{"compound": "amorphous In-Zn oxide (In:Zn = 1:5)", "system": "Zn atom (bonded to 5 O; 3.82 Å from the defect) at interstitial H (charge +1; as a hydroxyl; nearest metals Zn at 2.3 Å, Zn at 2.4 Å, Zn at 2.4 Å, Zn at 2.5 Å and Zn at 2.9 Å)", "method": "r²SCAN", "remark": "not checked against measurements; a learned potential made the glass; includes a lasting rearrangement of the glass; without the cell's charged background, about 0.2 eV higher per unit of positive charge; with the core hole its sign may differ", "ΔE_B(Zn 1s, initial state) with respect to the pristine-film Zn average [eV]": -0.46, "initial-state Zn 1s core-level binding energy shift relative to the same atom in the defect-free structure [eV]": -0.17}
{"compound": "amorphous Ga-Zn oxide (Ga:Zn = 1:1)", "system": "Zn atom (bonded to 4 O; 2.81 Å from the defect) at an O vacancy holding two H (charge +2; as one H on metal and a hydroxyl; the missing O was bonded to 2 Ga and 1 Zn; nearest metals Ga at 1.7 Å, Ga at 2.1 Å, Zn at 2.2 Å, Zn at 3.3 Å and Zn at 3.5 Å)", "method": "r²SCAN", "remark": "not checked against measurements; a learned potential made the glass; without the cell's charged background, about 0.2 eV higher per unit of positive charge; with the core hole its sign may differ", "ΔE_B(Zn 1s, initial state) with respect to the pristine-film Zn average [eV]": 0.52, "initial-state Zn 1s core-level binding energy shift relative to the same atom in the defect-free structure [eV]": -0.03}
{"compound": "amorphous In-Ga-Zn oxide (In:Ga:Zn = 4:1:1)", "system": "Zn atom (bonded to 4 O; 2.31 Å from the defect) at interstitial H (charge -1; as a hydroxyl; nearest metals Zn at 2.3 Å, Ga at 2.5 Å, In at 2.5 Å, Zn at 2.7 Å and Ga at 2.8 Å)", "method": "r²SCAN", "remark": "not checked against measurements; a learned potential made the glass; it may ionize in a larger cell; metals trap two of the electrons, and in HSE06 such forms are almost never as stable as charge +1; without the cell's charged background, about 0.2 eV higher per unit of positive charge; with the core hole its sign may differ", "ΔE_B(Zn 1s, initial state) with respect to the pristine-film Zn average [eV]": 0.36, "initial-state Zn 1s core-level binding energy shift relative to the same atom in the defect-free structure [eV]": 0.00}
{"compound": "amorphous 3:1:2 indium-gallium-zinc oxide", "system": "Zn atom (bonded to 4 O; 2.24 Å from the defect) at interstitial H (charge +1; as a hydroxyl; nearest metals Zn at 2.2 Å, Ga at 2.5 Å, Ga at 2.8 Å, Zn at 2.8 Å and In at 3.0 Å)", "method": "r²SCAN", "remark": "not checked against measurements; a learned potential made the glass; without the cell's charged background, about 0.2 eV higher per unit of positive charge; with the core hole its sign may differ", "ΔE_B(Zn 1s, initial state) with respect to the pristine-film Zn average [eV]": 0.23, "initial-state Zn 1s core-level binding energy shift relative to the same atom in the defect-free structure [eV]": 0.08}
{"compound": "amorphous In-Ga-Zn oxide (In:Ga:Zn = 5:1:6)", "system": "Zn atom (bonded to 4 O; 3.16 Å from the defect) at an O vacancy holding two H (charge 0; as two H on metals; the missing O was bonded to 3 In; nearest metals In at 2.0 Å, In at 2.4 Å, In at 2.5 Å, In at 2.6 Å and In at 3.1 Å)", "method": "r²SCAN", "remark": "not checked against measurements; a learned potential made the glass; includes a lasting rearrangement of the glass; with the core hole its sign may differ", "ΔE_B(Zn 1s, initial state) with respect to the pristine-film Zn average [eV]": -0.46, "initial-state Zn 1s core-level binding energy shift relative to the same atom in the defect-free structure [eV]": 0.07}
{"compound": "amorphous 1:3:6 indium-gallium-zinc oxide", "system": "Zn atom (bonded to 4 O; 2.69 Å from the defect) at an O vacancy holding two H (charge +2; as one H on metal and a hydroxyl; the missing O was bonded to 1 In, 1 Ga and 2 Zn; nearest metals Ga at 1.9 Å, Zn at 2.0 Å, Zn at 2.2 Å, In at 3.1 Å and Ga at 3.5 Å)", "method": "r²SCAN", "remark": "not checked against measurements; a learned potential made the glass; without the cell's charged background, about 0.2 eV higher per unit of positive charge; with the core hole its sign may differ", "ΔE_B(Zn 1s, initial state) with respect to the pristine-film Zn average [eV]": -0.72, "initial-state Zn 1s core-level binding energy shift relative to the same atom in the defect-free structure [eV]": 0.19}
{"compound": "amorphous 1:1:4 indium-gallium-zinc oxide", "system": "Zn atom (bonded to 4 O; 3.85 Å from the defect) at an O vacancy holding one H (charge +1; as H on metal; the missing O was bonded to 2 Ga and 1 Zn; nearest metals Zn at 1.9 Å, Ga at 1.9 Å, Ga at 1.9 Å, Ga at 3.2 Å and Ga at 3.4 Å)", "method": "r²SCAN", "remark": "not checked against measurements; a learned potential made the glass; without the cell's charged background, about 0.2 eV higher per unit of positive charge; with the core hole its sign may differ", "ΔE_B(Zn 1s, initial state) with respect to the pristine-film Zn average [eV]": -0.19, "initial-state Zn 1s core-level binding energy shift relative to the same atom in the defect-free structure [eV]": 0.02}
{"compound": "amorphous 2:1:1 indium-gallium-zinc oxide", "system": "Zn atom (bonded to 4 O; 3.57 Å from the defect) at an O vacancy holding one H (charge +1; as H on metal; the missing O was bonded to 1 In and 2 Ga; nearest metals In at 1.9 Å, Ga at 2.4 Å, Ga at 2.7 Å, Zn at 3.2 Å and Zn at 3.3 Å)", "method": "r²SCAN", "remark": "not checked against measurements; a learned potential made the glass; without the cell's charged background, about 0.2 eV higher per unit of positive charge; with the core hole its sign may differ", "ΔE_B(Zn 1s, initial state) with respect to the pristine-film Zn average [eV]": 0.03, "initial-state Zn 1s core-level binding energy shift relative to the same atom in the defect-free structure [eV]": 0.02}
{"compound": "amorphous 10:1:1 indium-gallium-zinc oxide", "system": "Zn atom (bonded to 4 O; 1.94 Å from the defect) at an O vacancy (charge +2; the missing O was bonded to 2 In, 1 Ga and 1 Zn; nearest metals Zn at 1.9 Å, In at 2.3 Å, In at 2.5 Å, Ga at 2.5 Å and Ga at 3.6 Å)", "method": "r²SCAN", "remark": "not checked against measurements; a learned potential made the glass; without the cell's charged background, about 0.2 eV higher per unit of positive charge; with the core hole its sign may differ", "ΔE_B(Zn 1s, initial state) with respect to the pristine-film Zn average [eV]": 0.67, "initial-state Zn 1s core-level binding energy shift relative to the same atom in the defect-free structure [eV]": 0.64}
{"compound": "glassy InGaZnO₄", "system": "Zn atom (bonded to 4 O; 3.64 Å from the defect) at interstitial H (charge -1; as a hydroxyl; nearest metals Zn at 2.3 Å, Zn at 2.5 Å, Zn at 2.6 Å, In at 2.7 Å and Ga at 3.3 Å)", "method": "r²SCAN", "remark": "not checked against measurements; a learned potential made the glass; it may ionize in a larger cell; metals trap two of the electrons, and in HSE06 such forms are almost never as stable as charge +1; without the cell's charged background, about 0.2 eV higher per unit of positive charge; with the core hole its sign may differ", "ΔE_B(Zn 1s, initial state) with respect to the pristine-film Zn average [eV]": -0.38, "initial-state Zn 1s core-level binding energy shift relative to the same atom in the defect-free structure [eV]": -0.41}
{"compound": "amorphous In-Ga-Zn oxide (In:Ga:Zn = 2:1:3)", "system": "Zn atom (neighbours O at 1.93, 1.93, 1.97 and 2.00 Å; nearest metal Zn at 2.82 Å; 3.79 Å from the defect) at interstitial H (charge +1; as a hydroxyl; nearest metals Zn at 2.3 Å, Zn at 2.4 Å, Ga at 2.5 Å, In at 2.9 Å and In at 2.9 Å)", "method": "r²SCAN", "remark": "not checked against measurements; a learned potential made the glass; without the cell's charged background, about 0.2 eV higher per unit of positive charge; with the core hole its sign may differ", "ΔE_B(Zn 1s, initial state) with respect to the pristine-film Zn average [eV]": -0.04, "initial-state Zn 1s core-level binding energy shift relative to the same atom in the defect-free structure [eV]": -0.24}
{"compound": "amorphous 3:2:1 indium-gallium-zinc oxide", "system": "Zn atom (bonded to 4 O; 2.67 Å from the defect) at interstitial H (charge -1; as H on metal; nearest metals In at 1.9 Å, In at 1.9 Å, Zn at 2.7 Å, In at 3.2 Å and In at 3.3 Å)", "method": "r²SCAN", "remark": "not checked against measurements; a learned potential made the glass; usually not the lowest form at this charge; without the cell's charged background, about 0.2 eV higher per unit of positive charge; with the core hole its sign may differ", "ΔE_B(Zn 1s, initial state) with respect to the pristine-film Zn average [eV]": 0.16, "initial-state Zn 1s core-level binding energy shift relative to the same atom in the defect-free structure [eV]": -0.09}